DFT results

Mg3HfMn2N6 (C2/m)
functional: SevenNet-l3i5 (machine-learned potential)
remark: not the ground state
E_f: -0.84 eV/atom

V2WSi3Ge3 (C2)
functional: SCAN
remark: doubtful: it includes the strain energy of another functional's geometry
E_f: -0.20 eV/atom

CrGaSe3 (P21/m), atomically thin sheet, 1L
functional: DFT-LDA
remark: doubtful: it includes the strain energy of another functional's geometry
E_f: -0.39 eV/atom

CaGa2SiN4 (I-42m)
functional: r2SCAN+rVV10
E_f: -1.00 eV/atom